{"compound": "Fe3Ni2", "space_group": "P4/mmm", "method": "LDA", "density of states within about 0.2 eV of the Fermi level [states/eV per atom]": 0.765, "spin polarisation near the Fermi level [%]": -4.94, "largest spin moment on one atom [μB]": 2.459, "measured": "Fe0.6Ni0.4 (alloy, Fm-3m): ordered moment 2.44 μB (polycrystal, for Fe, 298 K, disordered, neutron scattering)"}
{"compound": "Cl3CsGa", "space_group": "Pm-3m", "method": "optB86b-vdW", "density of states within about 0.2 eV of the Fermi level [states/eV per atom]": 0.178}
{"compound": "AgRu5W4", "space_group": "C2/m", "system": "on the lattice of Nb4Ru5Ag", "method": "HISS", "density of states within about 0.2 eV of the Fermi level [states/eV per atom]": 0.373}
{"compound": "SeTi", "space_group": "P-6m2", "system": "on the lattice of ZrSe", "method": "HSE12s", "density of states within about 0.2 eV of the Fermi level [states/eV per atom]": 0.137}
{"compound": "Pt3ReSi4Y2", "space_group": "P-4m2", "system": "+3% biaxial strain in the (001) plane", "method": "r²SCAN", "density of states within about 0.2 eV of the Fermi level [states/eV per atom]": 0.352, "energy relative to the unstrained cell [meV/atom]": 23.92, "mean in-plane stress, positive in tension [GPa]": 7.363}
{"compound": "Au3Bi", "space_group": "Pmmn", "method": "r2SCAN+SOC", "density of states within about 0.2 eV of the Fermi level [states/eV per atom]": 0.429}
{"compound": "AlB2-type B2Zr", "system": "-3% uniaxial strain along [1-100]", "method": "SCAN", "density of states within about 0.2 eV of the Fermi level [states/eV per atom]": 0.095, "energy relative to the unstrained cell [meV/atom]": 17.07, "uniaxial stress, positive in tension [GPa]": -17.86}
{"compound": "IrRb4S4", "space_group": "C2/m", "method": "vdW-DF-cx", "remark": "not the ground state", "density of states within about 0.2 eV of the Fermi level [states/eV per atom]": 0.546, "spin polarisation near the Fermi level [%]": -60.00, "largest spin moment on one atom [μB]": 1.128}
{"compound": "VRh", "space_group": "P4/mmm", "system": "at 12 GPa", "method": "GW (G₀W₀@PBEsol)", "density of states within about 0.2 eV of the Fermi level [states/eV per atom]": 0.969, "mean Fermi velocity [10⁵ m/s]": 4.621}
{"compound": "LuTaN2", "space_group": "P63/mmc", "method": "optB88-vdW", "density of states within about 0.2 eV of the Fermi level [states/eV per atom]": 0.019}
{"compound": "CFe2Ge2LaY", "space_group": "Cm", "method": "SCAN+rVV10", "density of states within about 0.2 eV of the Fermi level [states/eV per atom]": 0.487}
{"compound": "CoPt2Sc", "space_group": "P4/mmm", "method": "LDA", "density of states within about 0.2 eV of the Fermi level [states/eV per atom]": 1.002, "mean Fermi velocity [10⁵ m/s]": 2.674, "spin polarisation near the Fermi level [%]": -53.63, "largest spin moment on one atom [μB]": 1.345}